Simulation summary

Crystal, Symmetry, Case, Theory, Remark, Result, measured
SnB₂TiSe₆, "R3̄, No. 148", -, SOGGA, without LO-TO splitting, top zone-centre optical mode 715 cm⁻¹, -
ScYLi₂Se₄, "P2/m, No. 10", -, GGA-PBEsol, -, theoretical band gap 1.1 eV, -
Pt₃Mn₂, "I4/mmm, No. 139", -, HSE, not the ground state, density of states N(E) averaged over approximately E_F ± 0.2 eV 0.272 states/eV per atom; spin polarisation near the Fermi level -11.03 %; max. atomic spin moment m_s 4.353 Bohr magnetons, -
Ga₂Y, "P6/mmm, No. 191", -, HSE, -, density of states N(E) averaged over approximately E_F ± 0.4 eV 0.317 states/eV per atom; maximum zone-centre vibrational frequency of the computational cell 281.1 cm⁻¹, -
ZrNbN, "P4/nmm, No. 129", cell parameters taken from NbMoN, GGA-PBEsol, doubtful, c-axis Drude plasma frequency 3.449 eV, -
Bi₂S₂Se, "R3̄m, No. 166", -, rVV10, -, enthalpy of formation -0.4 eV/atom, -
TiWS₂Se₂, "P3m1, No. 156", -, r²SCAN, -, theoretical band gap 0.0 eV, -
alpha-trilithium antimonide, -, -, BEEF-vdW, -, theoretical band gap 0.6 eV, "band gap = 1.0 eV (α, Na3As type, thermal gap, approximate)"
Pd₃CaB, "P4mm, No. 99", +4.5% [001]/[110] shear strain, r²SCAN, -, wavenumber of the lowest-lying optical phonon at the Brillouin zone centre (negative if imaginary) 109.7 cm⁻¹, -
Cd2Hg2SeTe3, Pmm2, -, rev-vdW-DF2, -, theoretical band gap 0.0 eV, -
cubic indium(III) nitride, -, "+2.4% [111] uniaxial strain, lateral dimensions fixed", HSE, -, theoretical band gap 0.3 eV, "unstrained InN (zincblende, F-43m): band gap = 0.61 eV (direct)"
layered perovskite TiLaNaO₄, -, -, HSE, -, theoretical minimum direct energy gap 4.074 eV, -
Rb2In2As2O, C2/m, -, SevenNet-l3i5+D3(BJ) (machine-learned potential), -, G_Hill 12.00 GPa; Young's modulus (Voigt–Reuss–Hill average) 30.59 GPa; Poisson's ratio ν_H in the Hill approximation 0.275; longitudinal wave speed c_L in a polycrystal 2.798 km/s; v_t (polycrystal) 1.558 km/s; Debye characteristic temperature from elastic data 171.8 K, -
BiTlK₂I₄Br₂, "P1, No. 1", -, HSE, -, theoretical band gap 2.7 eV, -
CdPtNiZn, I-4m2, -, GGA-PBEsol, without LO-TO splitting, top zone-centre optical mode 211 cm⁻¹, -
NbCuO₃, "C2/m, No. 12", "(001) biaxial strain, ε = +2%", r2SCANh, -, theoretical band gap 1.9 eV, "unstrained NbCuO3 (monoclinic, C2/m): band gap = 2.0 eV"